Within DFT-r2SCAN, the (110) surface of YB6 (space group Pm-3m) (14.4 Å film) is found to have an electronic DOS in a window of about ±0.2 eV centered on the Fermi energy of 0.173 states/eV per atom.